Simulation summary

Pt3B [P2221] | r²SCAN | hyperbolic window width 0.00 eV